First-principles data

| crystal | space group | case | theory | remark | result |
|---|---|---|---|---|---|
| ZnInGaO4 | R3m | Sb on Zn's site, with the pure elements as reservoirs | rev-vdW-DF2 with HSE06 band edges | an unsure finite-size correction; not checked against measurements | midgap formation energy -0.07 eV; stable charge state q at midgap EF 3 e |
| SiO2(101) (α-cristobalite, 4.9 single silanols/nm²) | - | band of the bend of OH bonded to Si (the highest in wavenumber of 3 such; one mode per cell) at the reacting site after the step O-H* + SiMe2(NMe2)2 → O-SiMe(NMe2)2* + CH4, in-plane cell area of 1.6 nm² | rev-vdW-DF2 | such values missed their lab check in r2SCAN+rVV10; the product may have lower forms | harmonic vibrational wavenumber ν̃ 1219 1/cm |
| vacancy-compensated Sc-doped Pca2₁ ZrO2, Sc on 6.25% of cation sites and vacancies on 1.56% of O sites | - | (001) epitaxial film, biaxial strain of +1%, alloy modelled by one Zr30Sc2O63 SQS, spatially uniform switching by oxygen transit through the metal planes, via Pbcm | LDA | not checked against measurements | ΔEsw (switching barrier) 132.7 meV per formula unit; energy of the polarization-reversed state with respect to the starting state, for a fixed dopant arrangement 1.5 meV per formula unit; ½ΔP on switching, c-axis component 66.6 μC cm⁻² |
| bare Mo(110) | - | reaction MoCl5 → MoCl5* (between the inhibitors) at a full inhibitor layer of butanethiol (bound by BuSH → C4H9S* + ½ H2; 5.9 per nm²), less one molecule per cell,, 1.54 nm² cell | r²SCAN+rVV10 | not checked against measurements; the adsorbed precursor is ionized, so this holds only at about one per cell; the inhibitors move aside, over an unknown barrier; the top may be a constrained point on the way into the layer | ΔE‡ (from the adsorbed state) 0.58 eV |
| one Au atom on free-standing monolayer h-BN with a six-atom hole (one ring) | - | - | rev-vdW-DF2 on r²SCAN+rVV10 geometries | the same calculation in r2SCAN+rVV10 missed its lab check | Eb at the lowest-energy site, relative to the free atom (positive = bound) 3.92 eV; relative energy of the deepest site (zero: adatom on pristine sheet) -3.55 eV |
| vacancy-compensated Ca-doped Pca2₁ HfO2, Ca on 3.12% of cation sites and vacancies on 1.56% of O sites | - | coherent with the (111) plane of the polar phase at -3% biaxial strain, in its own most stable orientation, one SQS supercell (Hf31CaO63) | r²SCAN+rVV10 | not checked against measurements | film energy relative to the polar orthorhombic phase (Pca2_1) film -0.5 meV per formula unit |
| Cu2O(100) with 5.6 bridging OH/nm² (model of native copper oxide) | - | reaction Ru(tmm)(CO)3 → C7H5O3Ru* + H* (by C-H scission; Ru(tmm)(CO)3 = tricarbonyl(trimethylenemethane)ruthenium), A = 1.43 nm² per cell | r²SCAN+rVV10 | this method missed its lab check on barriers; a lower path may exist | ΔE‡ (from the adsorbed state) 1.55 eV; TS energy relative to separated reactants 0.83 eV |
| W substituting for one Ni atom at a depth of 0.5 Å in Ni/Si-terminated NiSi(111) | - | b < a < c setting | rev-vdW-DF2 | - | signed vertical distance of W above the clean slab's top atoms -0.41 angstrom; distance of W from the ideal lattice position 0.19 angstrom; W–Si nearest-neighbour distance 2.42 angstrom; W–Ni nearest-neighbour distance 2.71 angstrom; net Bader charge of W 0.17 e; maximum host-atom displacement Δr_max 0.55 angstrom |
| a-Ta3N5 | - | - | r²SCAN+rVV10 | a learned potential made the glass | material density 10.28 g/cc |
| amorphous Si3N4 with 4.3 NH2 and 4.3 NH per nm² | - | AsH3 adsorbed, 1.16 nm² cell | transition-state theory on optB88-vdW//r²SCAN+rVV10 | not checked against measurements; one patch of a glass that a learned potential made; the slab has a lower form | Arrhenius activation energy of molecular desorption at 250 °C 0.29 eV; log10(k_des/s⁻¹) for molecular desorption at 150 °C 11.4; log10(k_des/s⁻¹) for molecular desorption at 250 °C 12.1; log10(k_des/s⁻¹) for molecular desorption at 350 °C 12.5; log10(k_des/s⁻¹) for molecular desorption at 450 °C 12.8 |
| Ag at the Σ11 (113) symmetric tilt boundary about [1-10] in fcc Ir | - | sitting substitutionally on Ir positions, solute excess counted as 8.16 solute atoms per nm² | PBEsol+SOC + Landauer transport | the same calculation in r2SCAN missed its lab check on pure metals' clean boundaries; may not be converged | increase in resistance-area product over the clean boundary 0.48 fΩ m²; specific resistance 0.808 fΩ m²; average reflection probability R 61.0 %; Landauer conductance per unit cross-sectional area 0.7548 ×10¹⁵ S/m² |
| the gas-phase dissociative ionization e⁻ + InCpMe → InMe + Cp⁺ + 2 e⁻ | - | - | CCSD(T)//ωB97X-D3(BJ) | not checked against measurements | 0 K thermochemical threshold energy 9.58 eV |